First-principles data

Q: What does r2SCAN meta-GGA give for monoclinic K2Na2IO6 [C2/m]?
A: The effective density of valence states at 300 K is 1.5e+21 per cm³, the distance to the next valence band of its spin is 0.00 eV and the distance to the valence top of the other spin is 0.11 eV.

Task: estimate the r2SCAN meta-GGA result for tetragonal Pr2Pd2Cd [P4/mbm].
Answer: colour CIELAB (L*) 77, colour CIELAB (a*) -4, colour CIELAB (b*) 5 and colour CIELAB (C*) 6